Σ3 (55-1)/(117)[1-10] asymmetric tilt grain boundary in rock-salt TaC; PBEsol + Landauer transport (remark: the same calculation in r2SCAN missed its lab check on pure metals' clean boundaries; a lower structure may exist); specific resistance 1.70 fΩ m²; mean electron reflection probability (incident from the (55-1) grain) 65.5 %; mean electron reflection probability (incident from the (117) grain) 62.0 %; Landauer conductance per area 0.3751 ×10¹⁵ S/m²